First-principles data

Task: estimate the GGA-PBEsol result for a neutral N vacancy (next to 3 Hf and 3 Nb) in HfNbN2 (space group P-6m2) (48-atom cell).
Answer: density of states within about 0.4 eV of the Fermi level 0.323 states/eV per atom

Task: estimate the PET-OMat-S (machine-learned potential) result for a neutral Ni-on-Si antisite defect (next to 1 Ni, 3 Si and 3 Ti) in NiTiSi4 (space group No. 12) (36-atom cell, from the pure elements).
Answer: formation energy 0.30 eV

Task: estimate the r²SCAN result for Tl substituting for Al (13-fold site) in MnNi2Al3 (space group P4/mmm) (1 in 12).
Answer: lattice constant a 2.845 Å, lattice constant c 9.541 Å, mean distance from the doped site to its 13 nearest neighbours 2.777 Å and change in volume per atom 3.674 %

Task: estimate the r²SCAN result for Ga8Al2N4As5P (space group Pm).
Answer: density 5.036 g/cm³, mean distance to the nearest neighbour 2.133 Å, lattice constant a 6.380 Å, lattice constant b 3.676 Å, lattice constant c 15.24 Å and β of the conventional cell 98.04 °

Q: What does HSE give for Mo-site Cu in Mo3Se4 (space group No. 148) (1 in 12)?
A: The theoretical gap between filled and empty levels is 0.000 eV.

Task: estimate the HSE result for a (100)-oriented surface of AlGaAu2Ba (space group No. 119) (8.9 Å film) (remark: doubtful: it includes the strain energy of another functional's geometry).
Answer: surface energy 0.83 J/m²

Task: estimate the BEEF-vdW result for Al-site Sn in AlCuIrNb (space group No. 216) (1 in 8).
Answer: substitution energy 1.49 eV

Task: estimate the MACE-MPA-0 (machine-learned potential) result for InAuNi2Sb (space group No. 156) (remark: without LO-TO splitting).
Answer: highest zone-center phonon frequency 201 cm⁻¹

Task: estimate the GGA-PBEsol result for the neutral Au vacancy (12-fold site) in Ga2AgAu7Sb2 (space group No. 139) (24-atom cell, from the pure elements).
Answer: formation energy 0.68 eV

Task: estimate the HLE17 result for PdPt3S8 (space group No. 166).
Answer: hole mass (harmonic mean over directions) 2.018 m_e

Task: estimate the HSE result for a (101)-oriented surface of AgSc4Mg (space group No. 123) (12.6 Å film) (remark: doubtful: it includes the strain energy of another functional's geometry).
Answer: surface energy 1.30 J/m²

Q: What does r²SCAN give for Ti-site Pd in cubic TiSrO3 (space group No. 221) (1 in 8)?
A: The substitution energy is 9.15 eV.